Calculated properties

r2SCAN on HSE06 geometries predicts that Li on Ga's site next to N on O's site in beta-Ga2O3 (C2/m) (charge +1, spin 1, on the Ga site with 4 O at a mean 1.84 Å and the O site with 3 Ga at a mean 1.91 Å, about C1 symmetry, nucleus: Ga with 5 O at 1.92 to 2.04 Å and 1 N at 2.20 Å, 2.2 Å from the atom with the most spin) has a net spin on the atom (in its Voronoi cell) of 0.034 electrons.
LAK on r2SCAN geometries gives an O atom (bonded to 3 In and 1 Ga; 3.86 Å from the defect) at an O vacancy (charge +2; the missing O was bonded to 2 In and 1 Ga; nearest metals Ga at 2.1 Å, In at 2.5 Å, In at 2.7 Å, In at 3.1 Å and In at 3.2 Å) in amorphous In-Ga-O with In:Ga = 3:1 (remark: such values missed their lab check; a learned potential made the glass; the sign means little, as η is near 1) a quadrupole coupling C_Q of ¹⁷O of 2.47 MHz.
ωB97X-D3(BJ) predicts that the reactant complex of the gas-phase protolysis Rh(acac)(cod) + (CH3)2NNH2 → Rh(CH3N(CH3)NH)(cod) + Hacac (singlet; Hacac: acetylacetone (enol), acac: acetylacetonate, cod: 1,5-cyclooctadiene) has a H-O distance (bond that the reaction forms) of 2.15 Å and a H-O Mayer bond order (bond that the reaction forms) of 0.02.
BEEF-vdW on rescaled rev-vdW-DF2 geometries predicts that Pd substituting for one Al atom in the top layer of Al/Co-terminated CoAl(110) (remark: the same calculation in rev-vdW-DF2 missed its lab check on pure metals) has a substitution energy (Pd taken from solid Pd, Al returned to solid Al) of 1.42 eV and a segregation energy (from the like site 4.1 Å deep, negative if this site is favored) of -0.77 eV.
r2SCAN on HSE06 geometries gives the Si-O pair (Si$_\text{C}$–O$_\text{i}$) in 4H-SiC (4H polytype, charge -1, spin 1/2, on the hexagonal site of C, about Cs symmetry, nucleus: C with 4 Si at 1.88 to 1.89 Å, 3.22 Å from the atom with the most spin) (remark: this charge is never the stable one) a net spin on the atom (in its Voronoi cell) of 0.047 electrons.
transition-state theory on RPBE//r2SCAN+rVV10 predicts that the reaction O-H* + InMe3 → O-InMe2* + CH4 (first ligand exchange) on amorphous Al$_2$O$_3$ surface bearing 7.2 OH groups per nm² (1.11 nm² cell) (remark: r2SCAN+rVV10 missed its lab check on barriers; one patch of a glass that a learned potential made) has a log10 of the rate of crossing the barrier in s⁻¹ (from the gas at 1 Torr, per free site, 400 °C) of -3.6.
ωB97M-V//ωB97X-D3(BJ) gives the gas-phase dissociation TiCl3(hfac)⁻ → TiCl2(hfac) + Cl⁻ (hfac: hexafluoroacetylacetonato) (remark: not checked against measurements; far from the other functionals) a dissociation energy at 0 K of 2.53 eV.
binary-encounter-Bethe (BEB) theory on G0W0 levels//ωB97X-D3(BJ) predicts that gaseous In(acac)3 (name: tris(acetylacetonato)indium) (remark: not checked against measurements) has an electron-impact ionization rate coefficient (Maxwellian electrons, kT = 2 eV) of 1.5e-15 m³/s, an electron-impact ionization rate coefficient (Maxwellian electrons, kT = 3 eV) of 1.1e-14 m³/s, an electron-impact ionization rate coefficient (Maxwellian electrons, kT = 5 eV) of 6.7e-14 m³/s and an electron-impact ionization rate coefficient (Maxwellian electrons, kT = 10 eV) of 3.5e-13 m³/s.
HSE06 ΔSCF on r2SCAN geometries gives a metal with a share of the trapped electrons at interstitial H (charge -1; with two electrons trapped on metals) in amorphous InGaZnO4 of low density (5.24 g/cm³) (remark: not checked against measurements; a learned potential made the glass; without the cell's charged background, about 0.2 eV higher per unit of positive charge; some sites may ionize in a larger cell; some sites aren't minima in HSE06; most sites include a lasting rearrangement of the glass; most sites are probably less stable than at charge +1) a core-level In 3d binding-energy shift (relative to its element's mean in the defect-free film, mean over 37 sites where that is In) of -0.44 eV, a core-level In 3d binding-energy shift (relative to its element's mean in the defect-free film, lowest of 37 sites where that is In) of -1.51 eV, a core-level In 3d binding-energy shift (relative to its element's mean in the defect-free film, highest of 37 sites where that is In) of 0.48 eV and a core-level In 3d binding-energy shift (relative to its element's mean in the defect-free film, mean over the 14 sites where it's bonded to 4 O) of -0.46 eV.
RPBE predicts that Co-segregated Rh(111)/Ti(0001) coincidence interface (one solute atom per 1.00 nm², matched at 16:13 surface cells, rotated by 13.9°, Ti strained by 1.6% and 1.6%) (remark: the same calculation in r2SCAN missed its lab check; an idealized interface, with no sites tried inside the Ti; a lower structure may exist; the conductor would break within itself first) has a Rice-Wang change in the work of separation per solute atom (negative if embrittling) (solute on the Ti fracture surface) of -0.20 eV.
r2SCAN+rVV10 gives the reaction Si-O-H* + LaCp3 → Si-O-La(C5H5)2* + CpH (next cycle's ligand exchange; following O-H* + SiCl4 → O-SiCl3* + HCl and then O-SiCl3* + H2O → O-SiCl2(OH)* + HCl and then O-SiCl2(OH)* + H2O → O-SiCl(OH)2* + HCl and then O-SiCl(OH)2* + H2O → O-Si(OH)3* + HCl; the grafted Si is bonded to one O of the surface) on low-cristobalite SiO$_2$(101) carrying 4.9 single (Q³) SiOH groups per 100 Å² (1.63 nm² cell) a zero-point correction to the activation barrier (from the adsorbed state) of -0.14 eV, a zero-point correction to the transition-state energy (relative to the separated reactants) of -0.12 eV, a zero-point correction to the adsorption energy before reaction of 0.02 eV and a zero-point correction to the reaction energy (from the separated reactants to the separated products) of -0.03 eV.
DD-r2SCAN predicts that an Os-on-Sn substitution (OsSn) in cassiterite (SnO$_2$) (net spin 3 μB at charge +1 and 2 μB at charge 0) (remark: such values missed their lab check) has a relaxation energy (charge +1, from the geometry of charge 0) of 0.73 eV, a Huang Rhys factor (charge +1, from the geometry of charge 0) of 14, an effective phonon energy (charge +1, along the +1/0 configuration coordinate) of 42 meV, a relaxation energy (charge 0, from the geometry of charge +1) of 0.73 eV, a Huang Rhys factor (charge 0, from the geometry of charge +1) of 14 and an effective phonon energy (charge 0, along the +1/0 configuration coordinate) of 42 meV.
r2SCAN meta-GGA gives I-doped SnO$_2$ (P42/mnm, 3.12% of O sites substituted, 1.7×10²¹ cm⁻³) (periodic array of neutral dopants, at the undoped r2SCAN lattice, site symmetry m, no spin-orbit coupling) (remark: not checked against measurements; the host is distorted throughout the cell; another form is close in energy, and other methods may prefer it) a shift on doping of the lowest level into which the valence band edge splits of -0.225 eV, a spectral weight of the lowest level into which the valence band edge splits of 65 %, a shift on doping of the second-lowest level into which the valence band edge splits of 0.295 eV and a spectral weight of the second-lowest level into which the valence band edge splits of 14 %.
LAK on r2SCAN geometries predicts that a Ga atom (bonded to 4 O; 2.45 Å from the defect) at interstitial H (charge -1; as a hydroxyl; nearest metals Ga at 2.3 Å, Ga at 2.4 Å, In at 2.6 Å, In at 2.8 Å and Ga at 3.0 Å) in amorphous In-Ga-O with In:Ga = 2:1 (remark: such values missed their lab check; a learned potential made the glass; it may ionize in a larger cell; metals trap two of the electrons, and in HSE06 such forms are almost never as stable as charge +1; includes a lasting rearrangement of the glass) has a quadrupole coupling C_Q of ⁷¹Ga of -14.6 MHz.
RPBE gives a Ga DB backed by three N atoms near the interface of SiO$_2$ with the polar faces of GaN (0.7 Å into the GaN from interface 1, the Ga face, (0001), of GaN against SiO2, total charge 0, reaction: Ga• + HCl → Ga-Cl + H) (remark: one path at one site in one model; the released atom ends up bonded, not free; an end point may not be fully relaxed; the path dips below its start; not checked against measurements) a reaction energy (final less initial state) of 0.71 eV.
RPBE//rev-vdW-DF2 predicts that SiH$_3$OCH(CH$_3$)$_2$* dissociation to SiH$_2$OCH(CH$_3$)$_2$* and H* on C54-phase TiSi$_2$(131) with mixed Si/Ti termination (indexed with a < b < c) (remark: not checked against measurements) has a reaction energy (each species adsorbed separately) of -0.55 eV.
PBEsol ΔSCF on r2SCAN+rVV10 geometries gives a C atom (bonded to 3 F and C; one of 2 alike) of intact adsorbed hexafluoroacetylacetone (enol) on adsorbate-free Cu(100) (coverage 0.99 per nm²) (remark: not checked against measurements) a core-level C 1s binding-energy shift (relative to C bonded to 3 F and C in gaseous Hhfac, a mean over 2 such atoms, after adding the adsorbate-free surface's work function) of -2.85 eV.
r2SCAN+rVV10 predicts that a surface O atom (bonded to Al, and to Si of the adsorbate; 0.1 Å above the adsorbate-free surface's top heavy atom) beside intact adsorbed SiCl4 on AlN(0001) with three OH and one H$_2$O per four outermost Al atoms, one on each (coverage 1.00 per nm²) (remark: the slab has an unscreened polarization field; the surface is metastable, as it has a lower form; partly dissociated, with a bond stretched by over 18%; a bond of the surface opens) has a bond length O-Al of 1.77 Å and a bond length O-Si (to the adsorbate) of 1.61 Å.
RPBE ΔSCF on r2SCAN+rVV10 geometries gives a C atom (in C2H6N; bonded to 3 H and N; one of 2 alike) of the adsorbed product of the step Ti(NMe2)4 → Ti(NMe2)3* + NMe2* on adsorbate-free Ta(110) (coverage 0.81 per nm²) (remark: not checked against measurements; the product may have lower forms) a core-level C 1s binding-energy shift (relative to C bonded to 3 H and N in gaseous Ti(NMe2)4, a mean over 8 such atoms, after adding the adsorbate-free surface's work function) of -0.66 eV.
DD-PBE0 on HSE06 geometries gives the Al-Cu pair (Al$_\text{Hf}$–Cu$_\text{i}$) in m-HfO$_2$ (charge +1, spin 1/2, about C1 symmetry, nucleus: Hf with 7 O at 2.04 to 2.22 Å, 3.88 Å from the atom with the most spin) (remark: hardly checked against measurements for such a metal; the isotropic part lacks core polarization) an isotropic ¹⁷⁷Hf hyperfine coupling a of 3.12 MHz and an axial ¹⁷⁷Hf hyperfine coupling b (A∥ = a + 2b) of 0.76 MHz.
HSE06 hybrid DFT gives interstitial O near the a-HfO$_2$/a-InGa$_3$Zn$_2$O$_8$ interface (0.1 Å into the amorphous HfO2 from interface 2, bonded to 1 Hf + 2 O at charge +2, bonded to 2 Hf + 1 In at charge -2) (remark: one site in one model; this method missed its lab check) an effective correlation energy U (charge +1) of 0.07 eV and an effective correlation energy U (charge 0) of 1.59 eV.
r2SCAN+rVV10 on rev-vdW-DF2 geometries predicts that an ordered monolayer of the phosphonic acid C2H7O3P (R-PO(OH)2 → RPO3H* + H*, R = ethyl, H* on a surface anion) on bare rutile TiO2(110) (3.49 molecules per nm², 2 per cell) (remark: this kind of calculation missed its lab check; sensitive to the slab's thickness; such changes were mostly too negative; protons moved, so the layer isn't quite the equation's product) has a change in work function on coating (the step in the vacuum level, with no band bending) of -1.65 eV.
ωB97M-V//ωB97X-D3(BJ) predicts that the gas-phase dissociative electron attachment e⁻ + SbCl3(NMe3) → SbCl2(NMe3) + Cl⁻ (remark: not checked against measurements) has a thermochemical threshold energy at 0 K of -0.10 eV.
r2SCAN+rVV10//rev-vdW-DF2 predicts that the conversion of adsorbed SiH(CH$_3$)$_3$ to adsorbed Si(CH$_3$)$_3$ plus adsorbed hydrogen on Ru(0001) covered beforehand by 1.3 hfac per nm² (1.59 nm² cell, hfac: hexafluoroacetylacetonate) (remark: the same calculation in rev-vdW-DF2 missed its lab check on clean surfaces' barriers; any barrier to entering the layer is left out; no saddle was found on the path) has an energy of the proposed path's top relative to the gas-phase reactant of -1.42 eV.
r2SCAN meta-GGA predicts that a Zn atom (bonded to 4 O; 2.60 Å from the defect) at interstitial H (charge +1; as a hydroxyl; nearest metals Zn at 2.4 Å, Zn at 2.6 Å, In at 2.7 Å, In at 2.9 Å and In at 2.9 Å) in amorphous In-Zn oxide (In:Zn = 2:1) (remark: such values missed their lab check; a learned potential made the glass; the sign means little, as η is near 1) has a quadrupole coupling C_Q of ⁶⁷Zn of 27.2 MHz and a field-gradient asymmetry η of 0.95.
optB88-vdW//rev-vdW-DF2 gives the reaction Si3H8* + F* → SiH3SiH2SiH2* + HF* on Si-terminated IrSi(011) (axes b < a < c) precovered with 5.1 F per nm² (1.57 nm² cell) (remark: the same calculation in rev-vdW-DF2 missed its lab check on clean surfaces' barriers; the barrier may be too high, as the path starts above the reactants' lowest state; the layer rearranges into a higher form than its reference, and a lower one may exist; only an estimate, as no saddle converged; further bonds break past the saddle) a reverse activation barrier from the separately adsorbed products of 2.18 eV.
r2SCAN meta-GGA predicts that the recoil ejection of Cu from the surface of (111) face of Cu$_2$O with no adsorbed species (kick along the outward normal to the Cu atom, which has 1 Cu-O bond to the surface and lies 1.23 Å below the highest atom, 1.24 nm² cell at 0 K) has a length of its Cu-O bond to the surface (before the kick) of 1.91 Å, a Bader charge of the kicked Cu (before the kick) of 0.31 e and a mean Bader charge of the O bonded to it (before the kick) of -1.09 e.
HISS gives Si on Ga's site with added H near the interface of Al2O3 on GaN(0001) (3.5 Å into the GaN from interface 1, the Ga face, (0001), of GaN against Al2O3) (remark: one site in one model; the passivant doesn't stay bonded at the defect; its depth differs with its charge; not checked against measurements) a passivation reaction energy (negative if exothermic) exchanging atoms with H2 molecules (Fermi level at mid-gap of GaN) of 0.62 eV.
harmonic transition-state theory on optB88-vdW//rev-vdW-DF2 gives SiHCl$_3$(ads) → SiCl$_3$(ads) + H(ads) on Mo$_3$Si(110) (Si termination, F precoverage 14.8 nm⁻²) (1.35 nm² cell) (remark: the same calculation in rev-vdW-DF2 missed its lab check on clean surfaces' barriers; the layer has a lower arrangement that the search missed; the surface itself rearranges; counts from the reactant's rearranged layer; the top may be too high, as its layer is in a higher form than the reactant's; may include a further rebuilding of the surface; the barrier may be too low, as DFT didn't follow the whole path) a log10 of the reaction probability per collision from the gas (300 °C, if the layer doesn't block it) of -14.1.
HSE06 hybrid DFT gives a Gd-on-Zn substitution (GdZn) in ordered ZnSe$_{0.25}$S$_{0.75}$ (P$\bar{4}$3m, no. 215) (an ordered alloy) a distance from the Gd atom to its nearest neighbour, S (charge +1) of 2.60 Å and a displacement of the Gd atom from the lattice site (charge +1) of 0.08 Å.
r2SCAN+rVV10//rev-vdW-DF2 gives Al(C$_2$H$_5$)$_2$F on Al-terminated NiAl(100) (remark: the same calculation in rev-vdW-DF2 missed its lab check; some starts fell apart, so it may be short-lived) an adsorption energy (negative if bound) of -2.43 eV and a formation energy (against Al(s), CH4(g), HF(g) and H2(g)) of -0.61 eV.
r2SCAN meta-GGA gives the O atom (of those within 4 Å) whose 1s level changes most at an O vacancy (charge 0) in amorphous Ga-Zn-O with Ga:Zn = 2:1 (remark: such values missed their lab check; a learned potential made the glass; some sites include a lasting rearrangement of the glass) a size of the quadrupole coupling C_Q of ¹⁷O (mean over the 3 sites where it's bonded to 1 Ga and 3 Zn) of 3.45 MHz.